Calculated properties

Within an optimally tuned hybrid (PBE-based, with a spin-orbit correction), tetragonal CsP3Zn4 (P4/mmm, no. 123) is found to have a computed excess of the least direct gap over the band gap, by the optimally tuned hybrid of 0.00 eV.

Within an optimally tuned hybrid (PBE-based, with a spin-orbit correction), monoclinic Cu2O2Pb (C2/c, no. 15) is found to have a computed excess of the least direct gap over the band gap, by the optimally tuned hybrid of 0.15 eV.

tetragonal BeHgTe2 (I-42d, no. 122) was studied in an optimally tuned hybrid (PBE-based, with a spin-orbit correction), where its computed excess of the least direct gap over the band gap, by the optimally tuned hybrid equals 0.00 eV.

orthorhombic Cu2S3Si (Cmc21, no. 36) was studied in an optimally tuned hybrid (PBE-based, with a spin-orbit correction), where its computed excess of the least direct gap over the band gap, by the optimally tuned hybrid equals 0.24 eV.

Within an optimally tuned hybrid (PBE-based, with a spin-orbit correction), orthorhombic BiGaO3 (Pcca, no. 54) is found to have a computed excess of the least direct gap over the band gap, by the optimally tuned hybrid of 0.07 eV.

Within an optimally tuned hybrid (PBE-based, with a spin-orbit correction), orthorhombic SrB4O7 (strontium tetraborate) (Pmn21, no. 31) is found to have a computed excess of the least direct gap over the band gap, by the optimally tuned hybrid of 0.36 eV.

tetragonal Zn2TiO4 (zinc orthotitanate) (P4322, no. 95) was studied in an optimally tuned hybrid (PBE-based, with a spin-orbit correction), where its computed excess of the least direct gap over the band gap, by the optimally tuned hybrid equals 0.00 eV.

Within an optimally tuned hybrid (PBE-based, with a spin-orbit correction), orthorhombic BaO3Zn2 (Immm, no. 71) is found to have a computed excess of the least direct gap over the band gap, by the optimally tuned hybrid of 0.54 eV.

orthorhombic bismuth metasilicate (Cmc21, no. 36) was studied in an optimally tuned hybrid (PBE-based, with a spin-orbit correction), where its computed excess of the least direct gap over the band gap, by the optimally tuned hybrid equals 0.06 eV.

Within an optimally tuned hybrid (PBE-based, with a spin-orbit correction), chalcopyrite silver gallium sulfide is found to have a computed excess of the least direct gap over the band gap, by the optimally tuned hybrid of 0.00 eV.

Within an optimally tuned hybrid (PBE-based, with a spin-orbit correction), chalcopyrite cadmium silicon arsenide is found to have a computed excess of the least direct gap over the band gap, by the optimally tuned hybrid of 0.00 eV.

tetragonal Cu2GaInTe4 (I-4, no. 82) was studied in an optimally tuned hybrid (PBE-based, with a spin-orbit correction), where its computed excess of the least direct gap over the band gap, by the optimally tuned hybrid equals 0.00 eV.